Simulation summary

Calculations on F incorporated on the O sublattice neighboring a N antisite on the O site in orthorhombic N2 O1 Si2 [Cmc2₁, orthorhombic] (most stable geometry for each charge state) with r²SCAN (remark: the supercell may bias an open shell's anisotropy; not checked against measurements) yield a change in formation energy per unit tensile biaxial strain in the (001) plane for charge state +1 with the Fermi level at the valence band maximum of -26 meV/% and a dE^f/dε under [100] uniaxial tension, charge state +1, EF = EV of 22 meV/%.
Calculations on Ga incorporated on the Sn sublattice neighboring Ta incorporated on the Sn sublattice in rutile SnO₂ [P4₂/mnm, tetragonal] (most stable geometry for each charge state) with HSEsol (remark: the supercell may bias an open shell's anisotropy; not checked against measurements) yield a change in formation energy per unit tensile biaxial strain in the (001) plane for charge state +1 with the Fermi level at the valence band maximum of 61 meV/% and a dE^f/dε under [100] uniaxial tension, charge state +1, EF = EV of 12 meV/%.
Calculations on C on O's site next to Si on Zr's site in monoclinic ZrO2 [P21/c] (in its lowest form at each charge) with HSE (remark: the supercell may bias an open shell's anisotropy; not checked against measurements) yield a change in formation energy per unit tensile biaxial strain in the (001) plane for charge state +3 with the Fermi level at the valence band maximum of -12 meV/% and a dE^f/dε under [100] uniaxial tension, charge state +3, EF = EV of -22 meV/%.
Calculations on Mo incorporated on the In sublattice neighboring N incorporated on the O sublattice in cubic In₂O₃ (most stable geometry for each charge state) with HSE (remark: the supercell may bias an open shell's anisotropy; not checked against measurements) yield a lower bound over defect orientations of the formation energy change per unit tensile biaxial strain in the (001) plane, charge +1, Fermi level at VBM of 22 meV/%, a maximum dE_f/dε over defect orientations for biaxial tensile strain in the (001) plane, q = +1, EF at the VBM of 55 meV/%, a minimum ∂E_form/∂ε over orientations, uniaxial tension along [110] with lateral relaxation, charge state +1, Fermi level at Ev of -1 meV/% and a max ∂E_form/∂ε for [110] uniaxial stress, tension positive, maximum taken over orientations, charge state q = +1, εF = VBM of 26 meV/%.